Calculated properties

When HfTi₂SnS₈ (P3m1) (under 3 GPa) is calculated with HSE06+D3, the computed band gap is 1.0 eV.
When CO₂ (P4₂/mnm) (under 2 GPa) is calculated with PBEsol+D3, the wavenumber of the lowest-lying optical phonon at the Brillouin zone centre (negative if imaginary) is 139.0 cm^-1.